Calculated properties

Formula, Symmetry, System, Functional, Formation enthalpy [eV/atom], measured
monoclinic Na3Zn2SbO6, C2/m, -, r²SCAN, -1.8, -
CsCo8Ni12N4, P4/mmm, -, r²SCAN, 0.1, -
monoclinic MgBe2(PO4)2, P21/c, -, r²SCAN, -2.7, -
Ba5Hf3O10(O2), P2/m, -, r2SCAN+rVV10, -3.4, -
Th2Fe2Cl, P63/mmc, -, r²SCAN, -0.6, -
monoclinic Al17P18H3, Cm, -, r²SCAN, -0.6, -
tetragonal K4W4O13, P4/mmm, -, r²SCAN, -2.3, -
tetragonal Ba3O2(O2), P4/nmm, -, r²SCAN, -2.5, -
full-Heusler Ru2TiSn, -, -, r²SCAN, -0.6, -
NiTi7V7O24(PO4), P1, -, r2SCAN+U, -2.8, -
ZrRhGe2, Pbam, -, r²SCAN, -0.7, -
tetragonal Ga2GeSe, I-42d, -, r²SCAN, -0.4, -
trigonal In3SbTe2 (indium antimony telluride), P3m1, -, r2SCAN+rVV10, -0.3, -
tetragonal BaLa4Si3, I4/mcm, -, r²SCAN, -0.6, -
rock-salt TiC, Fm-3m, -, r²SCAN, -1.0, "formation enthalpy -43.85 kcal/mol, or -0.9508 eV/atom (298 K)"
triclinic AlTcSi23O47, P1, -, r²SCAN, -2.9, -
monoclinic Tl2Sr3Mn4O12, C2/m, -, r²SCAN, -2.2, -
orthorhombic Hf4Te5, Pmmn, -, r2SCAN+rVV10, -0.8, -
triclinic Hf5Zr15O37S, P1, -, r2SCANh, -3.6, -
rhombohedral ScGaO3, R3c, -, r²SCAN, -2.9, -
tetragonal ordered ZrIn0.25Ga2.75, I4/mmm, -, r²SCAN, -0.5, -
monoclinic Y2MnIrO6, P21/c, -, HSE06, -2.5, -
orthorhombic Mn3Nb8O16, Pmna, -, r²SCAN, -2.5, -
rhombohedral CuS (copper(II) sulphide), R-3m, no spin, r²SCAN, -0.1, "CuS (hexagonal, P63/mmc): formation enthalpy -53 kJ/mol"
orthorhombic Ba2GeS4, Pnma, -, r²SCAN, -1.7, -
orthorhombic PbTcO3, Imma, -, r²SCAN, -1.5, -
orthorhombic CaCu3Al2, Cmmm, -, r²SCAN, -0.3, -
cubic RbSr3Ge2Ta2O12, Pn-3m, -, r²SCAN, -2.7, -
tetragonal Ti2TaMoC4, I-4m2, -, r²SCAN, -0.7, -
triclinic Cu2Mo3Se4, P-1, -, r²SCAN, -0.5, -
orthorhombic Mg2InN, Pmmn, -, r²SCAN, -0.6, -
Th7Sc3Pt7Au3Pb7Sn3, R3m, -, r2SCAN+rVV10, -0.9, -